Nd4MgIr in F-43m; r2SCAN meta-GGA; Drude plasma energy: 1.8 eV; root-mean-square Fermi velocity: 0.20 ×10⁶ m/s; spin-summed Fermi-level DOS: 0.86 per eV per atom; λ: 0.53; transport e-ph coupling strength (λtr): 0.55; phonon energy ħω where cumulative λtr(ω) reaches λtr/2: 8.1 meV
YNiIn in P-62m; r2SCAN meta-GGA; Drude plasma energy: 3.8 eV; root-mean-square Fermi velocity: 0.34 ×10⁶ m/s; spin-summed Fermi-level DOS: 0.94 per eV per atom; λ: 0.60; transport e-ph coupling strength (λtr): 0.58; phonon energy ħω where cumulative λtr(ω) reaches λtr/2: 15 meV
SrPt3Al2 in P6/mmm; PBEsol + SOC; ωp (E ∥ a): 2.8 eV; plasma energy along the c axis: 7.6 eV
D022 HfGa3 in I4/mmm; r2SCAN meta-GGA; Drude plasma energy: 5.6 eV; root-mean-square Fermi velocity: 0.91 ×10⁶ m/s; spin-summed Fermi-level DOS: 0.24 per eV per atom; λ: 0.29; transport e-ph coupling strength (λtr): 0.31; phonon energy ħω where cumulative λtr(ω) reaches λtr/2: 15 meV
Zr5Sb3As in P6_3/mcm; r2SCAN meta-GGA; Drude plasma energy: 3.2 eV; root-mean-square Fermi velocity: 0.35 ×10⁶ m/s; spin-summed Fermi-level DOS: 0.71 per eV per atom; λ: 0.75; transport e-ph coupling strength (λtr): 0.76; phonon energy ħω where cumulative λtr(ω) reaches λtr/2: 15 meV
Hf2Si in I4/mcm; r2SCAN meta-GGA; Drude plasma energy: 3.6 eV; root-mean-square Fermi velocity: 0.47 ×10⁶ m/s; spin-summed Fermi-level DOS: 0.41 per eV per atom; λ: 0.25; transport e-ph coupling strength (λtr): 0.27; phonon energy ħω where cumulative λtr(ω) reaches λtr/2: 15 meV
ScMgPd2 in P4/mmm; r2SCAN meta-GGA; Drude plasma energy: 6.2 eV; root-mean-square Fermi velocity: 0.78 ×10⁶ m/s; Allen–Dynes logarithmically averaged phonon energy: 11 meV; Allen–Dynes root-mean-square phonon frequency ω2: 16 meV; product λ⟨ω²⟩ of electron-phonon coupling strength and mean-square phonon energy: 63 meV²; λ-weighted median phonon energy: 11 meV
La2NiPtP2 in P-6m2; r2SCAN meta-GGA; ωp (E ∥ a): 3.3 eV; plasma energy along the c axis: 1.7 eV
CoGa4Al in I4/mcm; r2SCAN meta-GGA; Drude plasma energy: 2.9 eV; root-mean-square Fermi velocity: 0.37 ×10⁶ m/s; Allen–Dynes logarithmically averaged phonon energy: 14 meV; Allen–Dynes root-mean-square phonon frequency ω2: 17 meV; product λ⟨ω²⟩ of electron-phonon coupling strength and mean-square phonon energy: 200 meV²; λ-weighted median phonon energy: 14 meV
Rh2Ge in Pnma; r2SCAN meta-GGA; ωp (E ∥ a): 2.8 eV; b-axis plasma energy: 2.8 eV; plasma energy along the c axis: 3.3 eV
HfCuSi2 in P4/nmm; PBEsol + SOC; ωp (E ∥ a): 4.7 eV; plasma energy along the c axis: 3.7 eV
CaCoSi in P4/nmm; r2SCAN meta-GGA; Drude plasma energy: 3.8 eV; root-mean-square Fermi velocity: 0.49 ×10⁶ m/s; Allen–Dynes logarithmically averaged phonon energy: 15 meV; Allen–Dynes root-mean-square phonon frequency ω2: 25 meV; product λ⟨ω²⟩ of electron-phonon coupling strength and mean-square phonon energy: 170 meV²; λ-weighted median phonon energy: 20 meV
ScAu2 in I4/mmm; r2SCAN meta-GGA; Drude plasma energy: 4.6 eV; root-mean-square Fermi velocity: 0.67 ×10⁶ m/s; spin-summed Fermi-level DOS: 0.33 per eV per atom; λ: 0.18; transport e-ph coupling strength (λtr): 0.19; phonon energy ħω where cumulative λtr(ω) reaches λtr/2: 11 meV
Re3N in P-6m2; PBEsol + SOC; Drude plasma energy: 6.1 eV; root-mean-square Fermi velocity: 0.62 ×10⁶ m/s; spin-summed Fermi-level DOS: 0.44 per eV per atom; λ: 0.46; transport e-ph coupling strength (λtr): 0.49; phonon energy ħω where cumulative λtr(ω) reaches λtr/2: 22 meV
Ti7TaC8 in Fm-3m; r2SCAN meta-GGA; Drude plasma energy: 4.5 eV; root-mean-square Fermi velocity: 0.70 ×10⁶ m/s; Allen–Dynes logarithmically averaged phonon energy: 46 meV; Allen–Dynes root-mean-square phonon frequency ω2: 57 meV; product λ⟨ω²⟩ of electron-phonon coupling strength and mean-square phonon energy: 960 meV²; λ-weighted median phonon energy: 64 meV
Mg14ZnIn in P4/mmm; r2SCAN meta-GGA; Drude plasma energy: 7.3 eV; root-mean-square Fermi velocity: 1.06 ×10⁶ m/s; Allen–Dynes logarithmically averaged phonon energy: 16 meV; Allen–Dynes root-mean-square phonon frequency ω2: 20 meV; product λ⟨ω²⟩ of electron-phonon coupling strength and mean-square phonon energy: 140 meV²; λ-weighted median phonon energy: 18 meV
La2Zn7In in P-4m2; r2SCAN meta-GGA; ωp (E ∥ a): 4.9 eV; plasma energy along the c axis: 3.9 eV
Ca2AgSi3 in Fmmm; r2SCAN meta-GGA; ωp (E ∥ a): 2.4 eV; b-axis plasma energy: 1.6 eV; plasma energy along the c axis: 1.8 eV
Ca3LaMg8 in R3m; r2SCAN meta-GGA; ωp (E ∥ a): 3.2 eV; plasma energy along the c axis: 3.0 eV
CaMgAu5 in I-4m2; r2SCAN meta-GGA; Drude plasma energy: 5.2 eV; root-mean-square Fermi velocity: 0.79 ×10⁶ m/s; spin-summed Fermi-level DOS: 0.32 per eV per atom; λ: 0.39; transport e-ph coupling strength (λtr): 0.39; phonon energy ħω where cumulative λtr(ω) reaches λtr/2: 7.4 meV
Zr2NiAsP in P63/mmc; r2SCAN meta-GGA; Drude plasma energy: 2.3 eV; root-mean-square Fermi velocity: 0.46 ×10⁶ m/s; spin-summed Fermi-level DOS: 0.16 per eV per atom; λ: 0.19; transport e-ph coupling strength (λtr): 0.20; phonon energy ħω where cumulative λtr(ω) reaches λtr/2: 19 meV
Zr2InN in R-3m; r2SCAN meta-GGA; Drude plasma energy: 3.9 eV; root-mean-square Fermi velocity: 0.50 ×10⁶ m/s; spin-summed Fermi-level DOS: 0.41 per eV per atom; λ: 0.45; transport e-ph coupling strength (λtr): 0.44; phonon energy ħω where cumulative λtr(ω) reaches λtr/2: 21 meV
Pd15P2 in R-3; r2SCAN meta-GGA; ωp (E ∥ a): 3.1 eV; plasma energy along the c axis: 2.9 eV
Ti3VC4 in Cmmm; r2SCAN meta-GGA; Drude plasma energy: 4.7 eV; root-mean-square Fermi velocity: 0.53 ×10⁶ m/s; spin-summed Fermi-level DOS: 0.29 per eV per atom; λ: 0.50; transport e-ph coupling strength (λtr): 0.61; phonon energy ħω where cumulative λtr(ω) reaches λtr/2: 32 meV
ordered W0.75Mo0.25 in P2/m; r2SCAN meta-GGA; Drude plasma energy: 7.6 eV; root-mean-square Fermi velocity: 0.92 ×10⁶ m/s; Allen–Dynes logarithmically averaged phonon energy: 20 meV; Allen–Dynes root-mean-square phonon frequency ω2: 22 meV; product λ⟨ω²⟩ of electron-phonon coupling strength and mean-square phonon energy: 140 meV²; λ-weighted median phonon energy: 20 meV
ThNiSi in I4_1md; PBEsol + SOC; Drude plasma energy: 2.9 eV; root-mean-square Fermi velocity: 0.25 ×10⁶ m/s; spin-summed Fermi-level DOS: 0.95 per eV per atom; λ: 0.64; transport e-ph coupling strength (λtr): 0.65; phonon energy ħω where cumulative λtr(ω) reaches λtr/2: 12 meV
GdTe3 in Cmcm; DFT (PBEsol); plasma frequency per spin channel: 3.8 eV; density of states at the Fermi level per spin: 0.11 per eV per atom; λep in each spin channel: 0.26; transport electron-phonon coupling constant for each spin channel: 0.35
CaRhSn2 in Cmcm; PBEsol + SOC; Drude plasma energy: 4.0 eV; root-mean-square Fermi velocity: 0.60 ×10⁶ m/s; Allen–Dynes logarithmically averaged phonon energy: 13 meV; Allen–Dynes root-mean-square phonon frequency ω2: 15 meV; product λ⟨ω²⟩ of electron-phonon coupling strength and mean-square phonon energy: 63 meV²; λ-weighted median phonon energy: 13 meV
YZr4N4 in I4/m; r2SCAN meta-GGA; Drude plasma energy: 4.1 eV; root-mean-square Fermi velocity: 0.53 ×10⁶ m/s; Allen–Dynes logarithmically averaged phonon energy: 33 meV; Allen–Dynes root-mean-square phonon frequency ω2: 41 meV; product λ⟨ω²⟩ of electron-phonon coupling strength and mean-square phonon energy: 930 meV²; λ-weighted median phonon energy: 28 meV
Hf3Cu4Ge2 in P-62m; PBEsol + SOC; Drude plasma energy: 2.3 eV; root-mean-square Fermi velocity: 0.28 ×10⁶ m/s; Allen–Dynes logarithmically averaged phonon energy: 14 meV; Allen–Dynes root-mean-square phonon frequency ω2: 17 meV; product λ⟨ω²⟩ of electron-phonon coupling strength and mean-square phonon energy: 86 meV²; λ-weighted median phonon energy: 15 meV
MoAl5 in P6_322; r2SCAN meta-GGA; ωp (E ∥ a): 3.9 eV; plasma energy along the c axis: 3.6 eV
B2 YIn in Pm-3m; r2SCAN meta-GGA; Drude plasma energy: 3.7 eV; root-mean-square Fermi velocity: 0.56 ×10⁶ m/s; spin-summed Fermi-level DOS: 0.45 per eV per atom; λ: 0.26; transport e-ph coupling strength (λtr): 0.37; phonon energy ħω where cumulative λtr(ω) reaches λtr/2: 8.7 meV